Simulation summary

amorphous InGaZnO₄ generated with a cooling rate of 3 K/ps, O atom (of a hydroxyl; neighbours Zn at 2.01 Å (which has 4 O), Zn at 2.03 Å (4 O), In at 2.19 Å (6 O); H at 1.004 Å; 1.0 Å from the defect) at interstitial H (charge +1; as a hydroxyl; nearest metals Zn at 2.4 Å, Zn at 2.4 Å, In at 2.6 Å, Zn at 2.7 Å and In at 2.9 Å), broadening of 1 eV, energy axis shifted so the ZnO peak matches experiment / r²SCAN with half a core hole (remark: not checked against measurements; a learned potential made the glass) / O K-edge XAS cross section at the maximum of the sole peak 1.55 Mb
amorphous ternary oxide containing indium and gallium in a mole ratio of 1 to 2, O atom (neighbours In at 2.12 Å (which has 5 O), In at 2.12 Å (6 O), Ga at 2.13 Å (5 O), In at 2.20 Å (6 O)), quenched structure 5, no defects, broadening of 1 eV, energy axis shifted so the ZnO peak matches experiment / LAK with a full core hole on r²SCAN geometries (remark: not checked against measurements; a learned potential made the glass) / σ_peak (O K-edge absorption, 1st of 4 peaks) 0.84 Mb / σ_peak (O K-edge, 2nd of 4 peaks) 0.71 Mb / σ_abs at the 3rd of 4 O K-edge peaks 0.69 Mb / σ_peak (O K-edge, peak 4 of 4) 0.81 Mb
amorphous In-Zn oxide (In:Zn = 1:1), O atom (of a hydroxyl; neighbours Zn at 2.18 Å (which has 5 O), In at 2.24 Å (5 O), In at 2.25 Å (5 O); H at 0.986 Å; 0.99 Å from the defect) at interstitial H (charge +1; as a hydroxyl; nearest metals Zn at 2.3 Å, Zn at 2.3 Å, Zn at 2.6 Å, In at 2.6 Å and In at 2.8 Å), 1 eV broadening, energy scale calibrated to ZnO's measured peak / LAK with a full core hole on r²SCAN geometries (remark: not checked against measurements; a learned potential made the glass) / O K-edge XAS cross section at the maximum of the sole peak 1.21 Mb
amorphous ternary oxide containing gallium and zinc in a mole ratio of 2 to 1, O atom (neighbours Ga at 1.83 Å (which has 4 O), Ga at 1.85 Å (4 O), Zn at 1.97 Å (4 O)), quenched structure 5, no defects, broadening of 1 eV, energy axis shifted so the ZnO peak matches experiment / LAK with a full core hole on r²SCAN geometries (remark: not checked against measurements; a learned potential made the glass) / σ_peak (O K-edge absorption, 1st of 2 peaks) 1.09 Mb / σ_peak (O K-edge, 2nd of 2 peaks) 0.35 Mb
amorphous In-Ga-Zn-O (In:Ga:Zn = 1:3:2), O atom (of a hydroxyl; neighbours Zn at 1.91 Å (which has 4 O), Zn at 2.01 Å (4 O), Zn at 2.09 Å (5 O); H at 0.993 Å; 0.99 Å from the defect) at interstitial H (charge +1; as a hydroxyl; nearest metals Ga at 2.3 Å, Zn at 2.4 Å, Zn at 2.4 Å, Ga at 2.7 Å and Zn at 2.7 Å), broadening of 1 eV, energy axis shifted so the ZnO peak matches experiment / r²SCAN with a full core hole (remark: not checked against measurements; a learned potential made the glass) / σ_peak (O K-edge absorption, 1st of 2 peaks) 1.27 Mb / σ_peak (O K-edge, 2nd of 2 peaks) 0.35 Mb
amorphous In-Ga oxide (In:Ga = 2:1), O atom (neighbours Ga at 1.82 Å (which has 4 O), In at 2.15 Å (6 O), In at 2.16 Å (6 O), In at 2.56 Å (6 O)), defect-free, quenched sample 5, 1 eV broadening, energy scale calibrated to ZnO's measured peak / LAK with a full core hole on r²SCAN geometries (remark: not checked against measurements; a learned potential made the glass) / σ_peak (O K-edge absorption, 1st of 3 peaks) 1.07 Mb / σ_peak (O K-edge, 2nd of 3 peaks) 0.66 Mb / σ_abs at the 3rd of 3 O K-edge peaks 0.83 Mb
amorphous In-Zn oxide (In:Zn = 2:1), O atom (neighbours Zn at 1.98 Å (which has 4 O), In at 2.20 Å (6 O), In at 2.26 Å (5 O), Zn at 2.27 Å (5 O)), defect-free, quenched sample 4, 1 eV broadening, energy scale calibrated to ZnO's measured peak / LAK with a full core hole on r²SCAN geometries (remark: not checked against measurements; a learned potential made the glass) / σ_peak (O K-edge absorption, 1st of 3 peaks) 1.20 Mb / σ_peak (O K-edge, 2nd of 3 peaks) 0.72 Mb / σ_abs at the 3rd of 3 O K-edge peaks 0.33 Mb
amorphous In-Ga-Zn-O (In:Ga:Zn = 3:2:1), O atom (of a hydroxyl; neighbours Zn at 2.01 Å (which has 4 O), Ga at 2.03 Å (5 O), Zn at 2.12 Å (4 O); H at 0.992 Å; 0.99 Å from the defect) at interstitial H (charge +1; as a hydroxyl; nearest metals Ga at 2.4 Å, Zn at 2.4 Å, Zn at 2.6 Å, In at 2.6 Å and In at 2.7 Å), broadening of 1 eV, energy axis shifted so the ZnO peak matches experiment / r²SCAN with a full core hole (remark: not checked against measurements; a learned potential made the glass) / σ_peak (O K-edge absorption, 1st of 2 peaks) 0.89 Mb / σ_peak (O K-edge, 2nd of 2 peaks) 1.40 Mb